| crystal | system | method | remark | calculated mean energy of the lowest Ti d level in the gap (above the valence band edge) [eV] | calculated bottom of the lowest Ti d level in the gap (above the valence band edge) [eV] | calculated top of the lowest Ti d level in the gap (above the valence band edge) [eV] | filling of the lowest Ti d level in the gap [%] | share on Ti of the lowest Ti d level in the gap [%] |
|---|---|---|---|---|---|---|---|---|
| hexagonal SiC (4H, P6₃mc) with 1.3×10²¹ Ti atoms/cm³ occupying 2.78% of the C positions | periodic supercell, dopant charge state q = 0, k site next to 4 Si, undoped r2SCAN cell parameters, site point group Cs, SOC not included | TASK on r2SCAN geometries | not checked against measurements | 1.25 | 0.98 | 1.51 | 100 | 46 |
| 4H-SiC (P63mc) with Ti on 1.56% of the C sites (7.6×10²⁰ cm⁻³) | periodic array of neutral dopants, site beside 4 Si (quasi-cubic), at the undoped r2SCAN lattice, site symmetry m, no spin-orbit coupling | LAK on r2SCAN geometries | not checked against measurements | 1.13 | 1.00 | 1.27 | 100 | 45 |